Simulation summary

crystal, system, functional, remark, result
silicon dangling bond back-bonded to three carbon atoms near the interface of SiO2 with the (1-100) face of 4H-SiC, distance 0.3 Å from interface 1 into 4H-SiC, HISS, one site in one model; the same calculation in HSE06 failed its lab check, "ε(+1/0) − E_VBM, 4H-SiC 1.86 eV; ε(0/-1) − E_VBM, 4H-SiC 3.44 eV"
near-interfacial H_i defect in the Al2O3-on-4H-SiC(0001) structure, "3.7 Å into the amorphous Al2O3 from interface 1, the Si face, (0001), of 4H-SiC against Al2O3, bonded to 1 O at charge +1, bonded to 2 Al at charge -1", HSE06, one site in one model; a metastable level; its depth differs with its charge; this method missed its lab check, "ε(0/-1) − E_VBM, 4H-SiC 0.45 eV; 0/-1 transition level below the CBM of 4H-SiC 2.69 eV; Fermi level above the amorphous Al2O3 VBM at which charge states 0 and -1 have equal formation energy 2.40 eV; trap level (0/-1) below E_C of a-Al2O3 3.04 eV"